First-principles data

Q: What does r2SCAN with hybrid band edges give for Er$_{0.6}$Si$_{0.4}$O$_{1.7}$ in contact with GaN (remark: a learned potential made the glass; 4f levels left out)?
A: The hole barrier is 1.055 eV.

Task: estimate the r2SCAN with HSE06 band edges result for Al$_2$O$_3$ with a crystalline Al metal gate, with 2 interfacial O atoms per nm² (remark: a learned potential made the glass; doubtful).
Answer: hole barrier 5.102 eV

Q: What does r2SCAN+rVV10 with HSE06 band edges give for FeAl$_3$Si$_2$ (001) deposited on BiInO$_3$ (110) (remark: this method failed a lab check: a barrier's change between two metals on one substrate)?
A: The hole barrier is 2.81 eV.

Q: What does r2SCAN with HSE06 band edges give for ZrO$_2$ with a crystalline TaC metal gate, with 2 interfacial O atoms per nm² (remark: a learned potential made the glass; doubtful)?
A: The hole barrier is 3.386 eV.

Task: estimate the r2SCAN with hybrid band edges result for amorphous B2Ba2O5 on 4H-SiC (remark: a learned potential made the glass).
Answer: hole barrier 2.432 eV

Q: What does r2SCAN with HSE06 band edges give for HfO$_2$ with a largely disordered AlAu metal gate, with 4.5 interfacial O atoms per nm² (remark: a learned potential made the glass; doubtful)?
A: The hole barrier is 4.124 eV.

Task: estimate the r2SCAN with HSE06 band edges result for Co3Zr on amorphous SiO2 (remark: a learned potential made the glass; doubtful).
Answer: hole barrier 5.348 eV

Q: What does r2SCAN with hybrid band edges give for Nb$_{0.6}$Ta$_{0.4}$O$_{2.5}$ in contact with 4H-SiC (remark: a learned potential made the glass)?
A: The hole barrier is 2.222 eV.

Task: estimate the r2SCAN with HSE06 band edges result for HfSiO$_4$ with a W$_3$Co metal gate (remark: a learned potential made the glass; doubtful).
Answer: hole barrier 4.547 eV

Task: estimate the r2SCAN with HSE06 band edges result for crystalline Ir3Hf on amorphous ZrO2 with 4.5 O/nm² between them (remark: a learned potential made the glass; doubtful).
Answer: hole barrier 3.157 eV

Q: What does r2SCAN with HSE06 band edges give for crystalline Mo3HfN4 on amorphous ZrO2 with 2 O/nm² between them (remark: a learned potential made the glass; doubtful)?
A: The hole barrier is 3.636 eV.

Task: estimate the r2SCAN with HSE06 band edges result for ZrO$_2$ with an Au$_3$Ni metal gate (remark: a learned potential made the glass; doubtful).
Answer: hole barrier 3.116 eV